Computed values

orthorhombic Pd-Ni compound Pd3Ni5 (space group Cmmm) by r²SCAN => magnetization M 0.63 μB/atom